First-principles data

Q: What does HSEsol give for the (100) surface of HfPdCu (space group I4mm) (8.4 Å film)?
A: The density of states within about 0.2 eV of the Fermi level is 0.537 states/eV per atom.

Q: What does HSE06 give for Ca substituting for K (Ca$_{\mathrm{K}}$) in In$_2$KClBr$_2$ (space group I4/mmm, No. 139) (substituted fraction x = 1/5)?
A: The theoretical widest gap near the Fermi level is 2.362 eV and the theoretical gap between filled and empty levels is 0.000 eV.